| Formula | Symmetry | Functional | Remark | Energy of mixing ΔE_mix (reference states: Mg5HgO6 and Zn5HgO6, both in space group C2/m) [meV atom⁻¹] |
|---|---|---|---|---|
| monoclinic MgZn4HgO6 | C2 | GGA-PBEsol | doubtful: the cell and its end members may not have kept one structure | -0.734 |